Task: estimate the rev-vdW-DF2 on r2SCAN+rVV10 geometries result for the reaction Si-H + NH3 → Si-NH2 + H2 of one molecule with one Si-H bond in hydrogenated amorphous silicon carbonitride (a-SiCN:H, 21 at.% H, Si46N32C26H28 cell) (for a representative 1.49 Å bond between the Si under attack (bound to 1 H, 1 N, 2 C) and the leaving-group H (bound to 1 Si)) (remark: barely checked against measurements; the glass is a bond-switching model; this glass's gap and easiest reactions may be those of defects; probably about 0.2 eV too low, to judge by coupled cluster on molecules; the highest of 2 saddles; a higher saddle may lie on the way).
Answer: transition-state energy (relative to the free gas and the empty glass) 1.73 eV

Q: What does r²SCAN give for Pd substituting for Mo at the (110) stacking fault in MoSi2 (molybdenum disilicide) [I4/mmm] (displacement vector 1/4[1-11])?
A: The Bader charge of Pd (on the site nearest the fault plane) is -0.64 e, the distance from Pd to its nearest atom (on the site nearest the fault plane) is 2.532 Å, the Bader charge of Pd (far from the fault) is -0.63 e, the distance from Pd to its nearest atom (far from the fault) is 2.623 Å and the relaxation volume (far from the fault) is 2.2 Å³.